First-principles data

compound  symmetry  case  functional  result  lab value
InLaGe2O7  C2/m  -  MACE-MPA-0 (machine-learned potential)  lowest optical phonon at the zone centre (negative if imaginary) 39.51 cm⁻¹  -
ScRu2P2  I4/mmm  -  PET-MAD-S 1.6 (machine-learned potential)  volume 14.6 Å³/atom  -
cassiterite (tin(IV) oxide)  -  under uniaxial strain of -0.8% in the [110] direction  HSE06  calculated band gap 2.97 eV  unstrained SnO2 (rutile, P42/mnm): band gap = 3.7 eV (0 K)
Cs2VI5Br  I4mm  -  HSE06  net moment 0.11 μB/atom  -